Simulation summary

Within MACE-MPA-0 (machine-learned potential), LiNaO (space group P4/nmm) is found to have a formation energy of -1.60 eV/atom.